Simulation summary

CdAlGe3Si3AsS (R3m), (11-20) slab; r²SCAN; WF: 4.8 eV
VW6O12 (R3); r²SCANh; calculated minimum direct energy gap: 1.31 eV; calculated E_gap with SO coupling: 1.13 eV; crystallographic density Dx: 9.18 g/cc
ScTaOs2 (Fm-3m); r²SCAN; formation enthalpy: -0.6 eV/atom
BaPd2O4 (I41/a); r²SCAN; largest site-resolved magnetic moment: 0.44 μ_B; saturation magnetization: 0.23 T; magnitude of the spin polarization at the Fermi level: 91 %; lowest energy among non-FM spin configurations, referenced to FM: 8 meV per magnetic atom
Ti3TaO8 (P-4m2); r²SCAN (remark: the magnetic order is undecided); largest site-resolved magnetic moment: 0.20 μ_B; saturation magnetization: 0.03 T; magnitude of the spin polarization at the Fermi level: 38 %; lowest energy among non-FM spin configurations, referenced to FM: 0.0 meV per magnetic atom
Lu2TeS2 (Immm), gap: HSE06, wavelength: 589, thickness: 500; HSE06 (with r²SCAN's spin-orbit coupling added); calculated E_gap with SO coupling: 2.30 eV; calculated Eg^dir − Eg (with SOC): 0.46 eV
TlGeTe2 (P21/c), (010) slab; r²SCAN+rVV10; γ_surf: 0.2 J m-2
Cs2LiAsO3 (P21/m), temperature: 300; Boltzmann equation in r²SCAN; lattice thermal conductivity (κxx + κyy + κzz)/3 at 300 K in r2SCAN: 0.99 W/m-K; r2SCAN BTE phonon thermal conductivity κph in the direction of poorest heat conduction at 300 K: 0.71 W/m-K; anisotropy factor κ_lat(max)/κ_lat(min) at T = 300 K from the BTE with the r2SCAN meta-GGA: 2.12; mean relative phonon linewidth at 300 K (BTE, r2SCAN): 5.30 %; fraction of the phonon thermal conductivity carried by interband tunneling at 300 K (r2SCAN BTE): 16.00 %